We ran r2SCAN+rVV10 on Bi₄MnSe₇ (Cm) and found that its density is 7.25 g/cm³.